Calculated properties

Q: What does r²SCAN give for Nb4Mo2Co7 in R3m (remark: doubtful: it includes the strain energy of another functional's geometry)?
A: The ΔEf is -0.02 eV per atom.

Q: What does GGA-PBEsol give for the Ta-Mn-Pd compound TaMnPd₆ in P4/mmm?
A: The ΔEf is -0.41 eV per atom.

Task: estimate the MS1 result for NiAs-type MgS.
Answer: ΔEf -1.53 eV per atom
Measurements on MgS (Fm-3m) find a formation enthalpy of -347 kJ/mol (298 K).

Q: What does r²SCAN give for Al₂GaIr₂PdTa₃ in Amm2?
A: The ΔEf is -0.61 eV per atom.

Q: What does WC give for the Y-Pd-Mg compound Y₃PdMg₂ in P4/mmm (remark: doubtful: it includes the strain energy of another functional's geometry)?
A: The ΔEf is -0.34 eV per atom.

Task: estimate the OFR2 result for nickel manganese tantalum oxide (Ni₂MnTaO₆) in R3 (remark: doubtful: it includes the strain energy of another functional's geometry).
Answer: ΔEf -1.82 eV per atom

Q: What does r2SCAN+D4 give for indium gallium antimonide (In₅GaSb₆) in P3m1 (remark: doubtful: it includes the strain energy of another functional's geometry)?
A: The ΔEf is -0.19 eV per atom.

Q: What does r²SCAN give for potassium bismuth selenide (KBiSe₂) in P4/mbm?
A: The ΔEf is -0.60 eV per atom.

Task: estimate the r²SCAN result for the Mg-Ru-Cu compound Mg₄RuCu₃ in P4/mmm.
Answer: ΔEf 0.00 eV per atom

Task: estimate the N12 result for Ag₂PSbSr₂ in P6̄m2 (remark: doubtful: it includes the strain energy of another functional's geometry).
Answer: ΔEf -0.57 eV per atom

Task: estimate the GGA-PBEsol result for P₂Rb₂SSc₂ in I4/mmm.
Answer: ΔEf -1.02 eV per atom

Task: estimate the vdW-DF2 result for the Hf-Pd compound Hf₄Pd in I4/mmm (remark: doubtful: it includes the strain energy of another functional's geometry).
Answer: ΔEf -0.23 eV per atom

Task: estimate the r²SCAN result for Ga₂S₂Te in Immm.
Answer: ΔEf -0.40 eV per atom

Task: estimate the r²SCAN result for barium platinum phosphide (BaPtP₆) in C2/m.
Answer: ΔEf -0.56 eV per atom

Q: What does SG4 give for tin telluride (SnTe₃) in P4/nmm?
A: The ΔEf is -0.13 eV per atom.

Q: What does r2SCAN+D3(BJ) give for aluminum gallium sulfide (AlGaS₃) in R3m?
A: The ΔEf is -0.99 eV per atom.

Task: estimate the BEEF-vdW result for SSeV in Cm (remark: doubtful: it includes the strain energy of another functional's geometry).
Answer: ΔEf -0.79 eV per atom

Q: What does GGA-PBEsol give for As₂Ga₇N₃Sb₂ in P1?
A: The ΔEf is -0.13 eV per atom.

Task: estimate the r²SCAN result for ILaNb₂NiO₇ in P4/mmm.
Answer: ΔEf -2.70 eV per atom

Q: What does HSE give for tin carbide (SnC) in R3m?
A: The ΔEf is 0.77 eV per atom.

Q: What does r2SCAN-L give for AlAs₂Ga₄Sb₃ in R3m (remark: doubtful: it includes the strain energy of another functional's geometry)?
A: The ΔEf is -0.28 eV per atom.

Q: What does r2SCAN+D3(BJ) give for Ge₃Mg₂S₆Zn in P2/m (remark: doubtful: it includes the strain energy of another functional's geometry)?
A: The ΔEf is -0.79 eV per atom.

Q: What does PET-MAD-S 1.6+D3(BJ) (machine-learned potential) give for Fr2SnH6 in P-3m1?
A: The ΔEf is -0.05 eV per atom.

Task: estimate the HSE result for strontium aluminum tin oxide (SrAl₂SnO₆) in P4/mmm (remark: doubtful: it includes the strain energy of another functional's geometry).
Answer: ΔEf -2.32 eV per atom